Crystal, Symmetry, Functional, Result
S2Se4TaTe2V3, P3m1, rev-vdW-DF2, density of states within about 0.4 eV of the Fermi level 0.587 states/eV per atom; spin polarisation near the Fermi level -17.82 %; largest spin moment on one atom 0.898 μB
Sc5IrIn4, P4/mmm, PBEsol, density of states within about 0.2 eV of the Fermi level 0.836 states/eV per atom